First-principles data

| Compound | Symmetry | Case | Functional | Index of refraction at 589 nm (excitons included) | experimental value |
|---|---|---|---|---|---|
| titanite-type CaGe2O5 | C2/c, No. 15 | - | HSE06+BSE | 1.898 | - |
| trigonal La4Sc2O9 | P-3m1, No. 164 | in the La4Y2O9 lattice | HSE06+BSE | 2.200 | - |
| orthorhombic Sr2GeO4 | Ama2, No. 40 | -3% (010) biaxial strain | HSE06+BSE | 1.900 | - |
| orthorhombic RbMgAuS2 | Cmme, No. 67 | - | HSE06+BSE | 2.409 | - |
| LiGaSe2 | I-42d | - | HSE06+BSE | 2.689 | - |
| tetragonal ZrO2 | - | - | HSE06+BSE | 2.340 | ZrO2 (tetragonal, P42/nmc): refractive index = 2.05 (film, visible region, approximate) |
| monoclinic GeSi3O8 | C2/m, No. 12 | - | HSE06+BSE | 1.829 | - |
| trigonal InCdGaF6 | P312, No. 149 | - | G0W0+BSE | 1.612 | - |
| chalcopyrite ZnSiN2 | - | +1.2% (001) biaxial strain | HSE06+BSE | 2.325 | ZnSiN2 (Pna21): refractive index = 2.18 (film, at 676.4 nm, in the basal plane, TM guided mode, assumed to be n_y) |
| trigonal AlBN2 | P3m1, No. 156 | - | HSE06+BSE | 2.270 | - |
| rhombohedral Ba3Y4O9 | R3, No. 146 | - | G0W0+BSE | 2.102 | - |
| MgZnO2 | P4/mmm | - | HSE06+BSE | 2.035 | - |
| wurtzite BeS | - | +0.75% (11-20) biaxial strain | HSE06+BSE | 2.487 | - |
| Ba2LuAsO6 | Fm-3m | - | HSE06+BSE | 2.133 | - |
| InAl3N4 | Pm | +1% biaxial strain in the (010) plane | HSE06+BSE | 2.352 | - |
| orthorhombic SnO | Pmn2_1, No. 31 | +1% (001) biaxial strain | HSE06+BSE | 3.129 | unstrained SnO (P4/nmm): refractive index = 2.78 (at 589 nm) |